| crystal | case | functional | remark | result |
|---|---|---|---|---|
| amorphous SiO$_{2}$ surface with an OH density of 4.1 nm⁻² | reaction O-H* + ZrCp(NMe2)3 → O-Zr(C5H5)(NMe2)2* + HNMe2 (ZrCp(NMe2)3 = (cyclopentadienyl)tris(dimethylamido)zirconium) at a full inhibitor layer of (dimethylamino)trimethylsilane (bound by SiMe3(NMe2) + H* → SiC3H9* + C2H7N; 2.8 per nm²), less one molecule per cell,, 1.45 nm² cell | r2SCAN+rVV10 | not checked against measurements; an unconfirmed saddle; one patch of a glass that a learned potential made; the slab has a lower form | transition-state energy relative to the separated reactants -0.62 eV; E$_{TS}$ − E$_{IS}$, with the adsorbed state as initial state (IS) 0.12 eV |
| clean copper (100) surface | reaction HfCp(NMe2)3 → Hf(NMe2)3* + C5H5* (HfCp(NMe2)3 = (cyclopentadienyl)tris(dimethylamido)hafnium), 1.01 nm² cell | r2SCAN+rVV10 | this method missed its lab check on barriers; a higher saddle may lie on the way | transition-state energy relative to the separated reactants -0.97 eV |
| clean molybdenum (110) surface | reaction [C5H7O2]* + MoF6 → F* + [C5H7O2]MoF5* at a full inhibitor layer of acetylacetone (enol) (bound by Hacac → C5H7O2* + ½ H2; 3.3 per nm²), 1.54 nm² cell | optB88-vdW//r2SCAN+rVV10 | not checked against measurements | transition-state energy relative to the separated reactants 1.27 eV; E(adsorbed products) − E(separated reactants) -0.74 eV |
| clean (100) surface of TiN | reaction [C8H18O3P]* + Mo(CO)6 → [C8H18O3P]Mo(CO)5* + CO at a full inhibitor layer of octylphosphonic acid (bound by OctPO3H2 → PC8H18O3* + ½ H2; 5.0 per nm²), 1.78 nm² cell | rev-vdW-DF2//r2SCAN+rVV10 | not checked against measurements; from a constrained structure, not a true saddle | transition-state energy relative to the separated reactants 3.81 eV |
| clean tungsten (110) surface | reaction C4H10N* + H2 → BuNH2 + H* at a full inhibitor layer of butylamine (bound by BuNH2 → C4H10N* + ½ H2; 6.1 per nm²), 1.48 nm² cell | r2SCAN+rVV10 | this method missed its lab check on layers' densities and losses; a higher saddle may lie on the way | transition-state energy relative to the separated reactants 0.40 eV; max ΔE‡ from a minimum on the path 1.90 eV |
| amorphous HfO$_{2}$ surface with an OH density of 6.7 nm⁻² | reaction O-H* + Hf(NEtMe)4 → O-Hf(NEtMe)3* + HNEtMe (Hf(NEtMe)4 = tetrakis(ethylmethylamido)hafnium) at a full inhibitor layer of bis(dimethylamino)dimethylsilane (bound by SiMe2(NMe2)2 + H* → SiC4H12N* + C2H7N; 1.7 per nm²), 1.19 nm² cell | optB88-vdW//r2SCAN+rVV10 | not checked against measurements; a surface atom is drawn up, over an unknown barrier; an unconfirmed saddle; one patch of a glass that a learned potential made | transition-state energy relative to the separated reactants 0.40 eV; change in transition-state energy on inhibition, inhibited minus uninhibited, most favourable site on each surface 2.58 eV |
| clean ruthenium (0001) surface | reaction Hf(NMe2)4 → Hf(NMe2)3* + NMe2* (Hf(NMe2)4 = tetrakis(dimethylamido)hafnium) at a full inhibitor layer of phenol (bound by phenol → C6H5O* + ½ H2; 2.5 per nm²), 1.57 nm² cell | r2SCAN+rVV10 | not checked against measurements; from a constrained structure, not a true saddle; the inhibitors move aside, over an unknown barrier | transition-state energy relative to the separated reactants 1.01 eV; E$_{TS}$ − E$_{IS}$, with the adsorbed state as initial state (IS) 1.94 eV; change in transition-state energy on inhibition, inhibited minus uninhibited, most favourable site on each surface 4.21 eV |
| amorphous Al$_{2}$O$_{3}$ (7.2 OH per nm²) after chemisorption of (ethylcyclopentadienyl)(dimethylpentadienyl)ruthenium as O-Ru(EtCp)* at O-H* sites with release of Hdmpd | reaction Ru(EtCp)* + H2 → RuH* + EtCpH, 1.11 nm² cell | optB88-vdW//r2SCAN+rVV10 | not checked against measurements; from a constrained structure, not a true saddle; one patch of a glass that a learned potential made; the reference surface relaxed to a lower form; the slab has a lower form | transition-state energy relative to the separated reactants 0.69 eV |